At the DD-RSH-CAM level, a zirconium substitutional on lithium in trigonal lithium niobate shows an emission bandwidth at 300 K for hole capture by a center of charge +2 of 0.67 eV.

According to LAK on r2SCAN geometries, a Zn atom (neighbours O at 1.91, 1.95, 2.03 and 2.05 Å; H at 1.79 Å; nearest metal Ga at 3.05 Å; 1.79 Å from the defect) at interstitial H (charge 0; as H on metal; nearest metals Zn at 1.8 Å, Zn at 2.0 Å, In at 2.3 Å, Ga at 2.7 Å and Ga at 3.1 Å) in amorphous InGaZnO<sub>4</sub> generated with a cooling rate of 270 K/ps (remark: a learned potential made the glass; this form is never the stable one in HSE06) has a site-projected s spin magnetisation (PAW sphere) of -0.015 electrons, a p contribution to the atom's net spin in its projector augmented-wave (PAW) sphere of -0.010 electrons and a d contribution to the atomic spin moment inside the PAW sphere of 0.080 electrons.

According to r2SCAN+rVV10, an inhibitor layer of benzenethiol (bound by PhSH + NH2* → C6H5S* + NH3) on a-Si<sub>3</sub>N<sub>4</sub> with 4.3 NH<sub>2</sub>/nm² and 4.3 NH/nm² (supercell area 1.16 nm², surface density 0.9 molecules per nm²) (remark: one patch of a glass that a learned potential made; the slab has a lower form; this layer may not form) has a van der Waals footprint of the molecules as a fraction of the surface area of 0.32, a largest pinhole diameter of 8.1 Å and a mean height of the topmost atoms of the molecules above the surface of 3.1 Å.

At the r2SCAN+rVV10 level, initially bare monoclinic HfO2(-111), after replacing 6.9 O per nm² by 2 Cl each (1.31 nm² cell) (remark: a rebuilt layer, which a real surface needn't reach) shows a mean net atomic charge (Bader) before modification, surface Hf that gains 2 added Cl neighbors of 2.69 e, an avg. Bader partial charge, surface Hf carrying 2 added Cl, after modification of 2.65 e, a d<sub>bb</sub>(Hf–O), mean over intact back bonds, before modification, surface Hf bonded to 2 added Cl of 2.175 Å and a final mean length of surviving Hf–O back bonds at surface Hf coordinated by 2 added Cl of 2.104 Å.

According to CCSD(T)//ωB97X-D3(BJ), the gas-phase dissociative ionization e⁻ + GaCl2(OSiH3) → GaCl2⁺ + SiH3O + 2 e⁻ (remark: not checked against measurements) has a 0 K thermochemical threshold energy of 12.70 eV.

At the hybrid DFT (HSE06) level, a nickel interstitial in gallium nitride (remark: a lower state may be missing; a further charge may be stable; this method missed its lab check) shows a maximum stable charge state, q<sub>max</sub> of 2 e and a minimum stable charge q<sub>min</sub> of 0.00 e.

At the PBEsol + Boltzmann transport level, C14 Cu<sub>2</sub>Cd (remark: the same calculation in r2SCAN missed its lab check) shows a ρ<sub>a</sub>(295 K), phonon-limited of 6.21 uOhm cm, a ρ<sub>ph</sub> along the c axis at 295 K of 7.96 uOhm cm and a phonon-limited electrical resistivity at 295 K, averaged over directions of 6.70 uOhm cm.

According to PBE0-D3(BJ)//ωB97X-D3(BJ), the gas-phase electron-impact dissociative ionization e + MgCl(SH) → MgCl⁺ + SH + 2e (remark: not checked against measurements) has a 0 K thermochemical threshold energy of 11.24 eV.

At the PW6B95-D3(BJ)//ωB97X-D3(BJ) level, the gas-phase addition MoO2(acac)2 + H2 → Mo(acac)2(OH)2 (acac: acetylacetonate) (remark: not checked against measurements) shows a H(TS) − H(separated reactants) at 298 K on the singlet (S = 0) surface of 176.1 kJ/mol.

At the rev-vdW-DF2 level, the loss of one H atom from adsorbed SiH(CH<sub>3</sub>)<sub>2</sub> to the W(110) surface, leaving Si(CH<sub>3</sub>)<sub>2</sub>* and H* shows a Si–H distance in the transition state, breaking bond of 2.05 Å, a ν‡ (magnitude of the imaginary frequency, fixed slab) of 601 1/cm, a net Bader charge on the adsorbate in the activated complex of -0.40 e and a ZPE(TS) − ZPE(reactant state) of -0.07 eV.

According to r2SCAN with HSE06 band edges, a tantalum interstitial in CuAu-I Ga<sub>0.5</sub>Al<sub>0.5</sub>As (chemically ordered alloy) (remark: a lower state may be missing; a charge may not be stable) has a minimum stable charge q<sub>min</sub> of -1 e.

At the ωB97M-V/C-PCM//B3LYP-D4 level, Mo–O bond breaking mediated by two HF in the MoO<sub>3</sub> model compound MoO<sub>2</sub>(OH)-OMoO<sub>2</sub>OH in water (explicit solvation by 3 extra waters, 1 molar etchant in preassociated form, bond from metal to entering group formed first) (remark: this method missed its lab check; includes the metal's uptake of water; the metal may hold too few waters; forms with a further bridge, which can be much lower, were left out) shows a reactant-complex free energy at 25 °C, referenced to the free reactants of 41.1 kJ/mol, a ΔG of TS1 for Mo-F bond formation at 25 °C with respect to the separate reactants of 43.9 kJ/mol, a ΔG of the first intermediate (bond unbroken, new non-aqua ligand on the metal) vs. separated reactants at 25 °C of -6.1 kJ/mol, a Gibbs energy change from the separated reactants to transition state 2 (formation of the Mo–F bond accompanied by hydrogen transfer) at 25 °C of -8.3 kJ/mol, a G<sub>rel</sub> of intermediate 2 after coordination of a new non-water ligand to the metal and before bond cleavage (25 °C, reference: separated reactants) of -36.9 kJ/mol and a G(TS3, H transfer) − G(isolated reactants) at 25 °C of -22.1 kJ/mol.